Within RPBE + harmonic transition-state theory on rescaled r²SCAN geometries and vibrations, interstitial chlorine (Cl_{i}) diffusion in MoN [Pnma] (Cl on the N site with that atom kicked out in the ground state, along the fastest diffusion direction, [010]) (remark: not checked against measurements; the small cell strains the interstitial, raising its energy; the small cell strains the saddle, raising its energy; an unconverged hop may be higher; a lower path may have been missed; most of the impurity would be trapped at vacancies, so a measured diffusivity would be lower) is found to have a log10 of the diffusivity in m²/s (100 °C) of -68.6, a log10 of the diffusivity in m²/s (400 °C) of -41.1, a log10 of the diffusivity in m²/s (800 °C) of -28.4, an activation energy of diffusion (Arrhenius slope at 400 °C) of 4.58 eV and a log10 of the diffusion prefactor D0 in m²/s (400 °C) of -6.9.
Within r²SCAN + harmonic transition-state theory, an excess chlorine atom in a-Ta75Si25 (without quantum tunnelling, averaged across cells) (remark: not checked against measurements; a most stable site has a host atom moved to another place, and a lower one may have been missed; the glass itself settled at a site, which makes this unsure; for H in metallic glasses such barriers are mostly above the measured ones; a learned potential made the glass; may be off by several orders of magnitude) is found to have a log10 of the diffusivity in m²/s (25 °C) of -48.1, a log10 of the diffusivity in m²/s (100 °C) of -39.8 and a log10 of the diffusivity in m²/s (400 °C) of -25.0.